| crystal | space group | system | theory | remark | result |
|---|---|---|---|---|---|
| Pt4ZnAl3 intermetallic | I4/mmm | - | PET-MAD-S 1.6 (machine-learned potential) | - | incompressibility 171 GPa |
| Ti3Pd3GeSi2 | Imm2 | - | SevenNet-l3i5 (machine-learned potential) | - | average volume per atom 17.2 A^3/atom |
| potassium scandium selenide (KScSe2) | R3m | (11-20) surface plane, 17.7-Å-thick slab | DFT-PBEsol | - | VBM depth below vacuum 4.36 eV |
| Ta2W4Mo intermetallic | R-3m | substitutional niobium on the tungsten site (Nb_W) (next to 3 Mo, 4 Ta and 7 W), substituted fraction x = 1/16 | r2SCAN+rVV10 | doubtful: it includes the strain energy of another functional's geometry | energy of substitution 0.13 eV |
| TiVSn2S8 | P2/m | sheet, 2 layers | r2SCAN+D3(BJ) | - | average distance from each atom to its closest neighbor 2.397 Å; distance between the outermost atomic planes 8.644 Å; average spacing between neighboring layers 5.755 Å |
| potassium silver gold sulfide (K2AgAuS2) | C2/m | - | r2SCAN+D4 | - | theoretical energy gap 2.47 eV |
| GaAl5As3Sb3 | Pm | neutral arsenic-site vacancy (V_As) (site 2 of 3), 24-atom simulation cell | MGGAC | doubtful | net magnetic moment of the simulation cell (spin only) 1 μ_B |
| MgHf2Ni4Al intermetallic | P-3m1 | (10-10) surface plane, 3.6-Å-thick slab | DFT-r2SCAN | - | average distance from each atom to its closest neighbor 2.398 Å; z_max − z_min of the slab's atomic positions 2.142 Å; shortest interatomic distance d_min 2.379 Å |
| orthorhombic AgCNS | - | substitutional tungsten on the silver site (W_Ag), substituted fraction x = 1/8 | AM05 | doubtful: it includes the strain energy of another functional's geometry | energy of substitution 3.46 eV |
| TaWN | P31m | (10-10) surface, 18.0 Å film | DFT-HSE06 | doubtful: it includes the strain energy of another functional's geometry | surface energy per unit area 2.77 J m⁻² |
| Ta2Co3Ni3Al4 intermetallic | I4/mmm | - | LAK | - | density of states within about 0.4 eV of the Fermi energy 0.642 states/eV per atom |
| Zr3TiC2Sn2 | P3m1 | neutral tin on the titanium site (Sn_Ti), 32-atom cell, chemical potentials of the pure elements | DFT-PBEsol | - | defect formation enthalpy ΔHf 4.04 eV |
| Mg5Zn4 intermetallic | I4/mmm | substitutional gallium on the zinc site (Ga_Zn), substituted fraction x = 1/12 | BEEF-vdW | - | density of states within about 0.4 eV of the Fermi energy 0.348 states/eV per atom |
| Cu5Ag4 | I4/mmm | - | MACE-MPA-0 (machine-learned potential) | - | elastic constant C44 54.25 GPa; frequency of the highest optical mode at Γ in the computed cell 188.2 cm-1; isotropic Poisson ratio (VRH) 0.350; polycrystalline longitudinal sound velocity 4.002 km s⁻¹; transverse sound velocity vt of the polycrystalline aggregate 1.924 km s⁻¹; θD from the mean sound velocity 262.6 K |
| francium ruthenium fluoride (FrRuF6) | R-3m | (11-20) surface plane, 4.1-Å-thick slab | r2SCAN+SOC | - | maximum local spin moment 2.178 μ_B; largest magnitude of the atomic orbital moment μL 0.033 μ_B |
| Ta3Mo intermetallic | C2/m | (100) surface plane, 4.6-Å-thick slab | DFT-HSE06 | - | theoretical energy gap 0.00 eV |
| magnesium thallium tin sulfide (MgTl2SnS4) | I-42m | neutral sulfur self-interstitial (S_i), 32-atom simulation cell | HSE12s+SOC | - | theoretical widest DOS gap near the Fermi level EF 1.375 eV; theoretical energy gap between occupied and unoccupied states 1.375 eV |
| NaZr2VF11 | C2/m | S substituting for F (site 4 of 5), 1 in 22 | DFT-r2SCAN | - | theoretical widest DOS gap near the Fermi level EF 2.113 eV; theoretical energy gap between occupied and unoccupied states 0.000 eV |
| BaPtZnIn intermetallic | R3m | substitutional iron on the platinum site (Fe_Pt), substituted fraction x = 1/8 | MACE-MPA-0 (machine-learned potential) | - | energy of substitution 2.63 eV |
| MgHgSi2P4 | I-4 | - | DFT-r2SCAN | - | average volume per atom 21.0 A^3/atom |
| Cs2RuCl6 | Fm-3m | (110) surface, 10.7 Å film | DFT-PBEsol | - | work function φ 5.66 eV |
| BiAs3Se3O4 | Amm2 | - | DFT-PBEsol | - | density of states within about 0.4 eV of the Fermi energy 0.099 states/eV per atom |
| CuAgGe2P2S2 | Pm | - | DFT-HSE06 | doubtful: it includes the strain energy of another functional's geometry | energy relative to the composition-weighted average of CuGePS and AgGePS in their R3m forms 18.83 meV per atom |
| TaNb2W2Mo intermetallic | Cmmm | - | optPBE-vdW | doubtful: it includes the strain energy of another functional's geometry | ΔEf -0.07 eV atom⁻¹ |
| Co4Pd3Ni3 intermetallic | P3m1 | substitutional zinc on the palladium site (Zn_Pd) (site 3 of 3), 16.7% Zn-doped | DFT-r2SCAN | - | density of states within about 0.4 eV of the Fermi energy 0.944 states/eV per atom; spin polarization ratio near the Fermi energy -67.86 %; net magnetic moment of the simulation cell (spin only) 21.49 μ_B; maximum local spin moment 2.125 μ_B |
| Mg4Ta3MnN8 | R-3m | - | DFT-PBEsol | - | density of states within about 0.4 eV of the Fermi energy 0.332 states/eV per atom; spin polarization ratio near the Fermi energy -29.21 %; maximum local spin moment 1.545 μ_B |
| RuRh4Pt4 intermetallic | I4/mmm | (100) surface plane, 4.1-Å-thick slab | DFT-r2SCAN | - | surface energy per unit area 2.43 J m⁻² |
| Hf3Zr2S9Te | - | Bi substituting for S (site 3 of 9) in a sheet, 1 in 18 | DFT-PBEsol | - | cell parameter a 3.597 Å; b lattice parameter 15.90 Å; distance between the outermost atomic planes 3.591 Å; mean dopant–neighbour distance over the 3 closest atoms 3.021 Å; ΔA_atom/A_atom -0.170 % |
| indium aluminum nitride (InAl2N3) | Imm2 | (010) surface plane, 14.6-Å-thick slab | HISS | - | theoretical energy gap 3.41 eV |
| magnesium indium aluminum oxide (Mg2InAl3O8) | C2/m | substitutional cobalt on the aluminum site (Co_Al) (4-fold site), substituted fraction x = 1/6 | DFT-PBEsol | - | net magnetic moment of the simulation cell (spin only) 4.001 μ_B; maximum local spin moment 2.848 μ_B |
| stannite AZTS | - | substitutional chromium on the silver site (Cr_Ag), 25% Cr-doped | DFT-r2SCAN | - | net magnetic moment of the simulation cell (spin only) 4.942 μ_B; maximum local spin moment 3.821 μ_B |
| Ru2AlSi | P4/mmm | - | DFT-r2SCAN | - | density of states within about 0.2 eV of the Fermi energy 0.412 states/eV per atom; mean magnitude of the group velocity on the Fermi surface 5.838 10⁵ m/s |